Simulation summary

GGA-PBE run on PbZnTe2 (R3m) finished: volume = 38.5 Å³/atom